Task: estimate the DFT (LDA) result for MgCdO2 in R-3m.
Answer: calculated E_gap 1.39 eV

Q: What does optB88-vdW give for Al2B3N4As in Imm2, No. 44 (keeping the Al2B3N4P lattice)?
A: The calculated E_gap is 0.44 eV.

Q: What does hybrid DFT (HSE06) give for Ba3Lu2S6 in I4/mmm?
A: The calculated E_gap is 2.42 eV.

Q: What does hybrid DFT (HSE06) give for HgSb2Te2Cl2 in C2/m, No. 12?
A: The calculated E_gap is 1.05 eV.

Q: What does HSE06+D3 give for AlCl2I in C2/m, No. 12 (keeping the GaCl2I lattice)?
A: The calculated E_gap is 4.97 eV.

Task: estimate the r²SCAN+D3(BJ)-ATM result for LiIrS2 in P-3m1, No. 164.
Answer: calculated E_gap 1.40 eV

Task: estimate the HSE12s+SOC result for Mg3Ir2RhSi3 in P-62m.
Answer: calculated E_gap 0.00 eV

Task: estimate the hybrid DFT (HSE06) result for Cu5Sn in C2.
Answer: calculated E_gap 0.00 eV
Experiment gives Cu5Sn (phase not stated) a band gap of 0 eV (metallic, no gap).